Task: estimate the PET-MAD-S 1.6 (machine-learned potential) result for Na4BaAs2 (space group R-3m).
Answer: Voigt–Reuss–Hill shear modulus 19.38 GPa, isotropic Young's modulus in the Voigt–Reuss–Hill (VRH) scheme 47.04 GPa, elastic stiffness coefficient c11 59.89 GPa, elastic stiffness coefficient c12 16.19 GPa, elastic stiffness coefficient c13 12.13 GPa and elastic stiffness coefficient c33 47.99 GPa